| compound | system | functional | remark | ΔEB(Si 2p3/2) relative to Si coordinated by 3 Cl and one Si in Si2Cl6 gas [eV] |
|---|---|---|---|---|
| clean rutile TiO2(110) surface | Si atom (in Cl3Si; bonded to 3 Cl, and to Ti of the surface) of the adsorbed product of the step Si2Cl6 → SiCl3* + SiCl3* (SiCl3 = trichlorosilyl), coverage 0.87 per nm² | HSE06 ΔSCF on r2SCAN+rVV10 geometries | not checked against measurements; the product may have lower forms | -2.12 |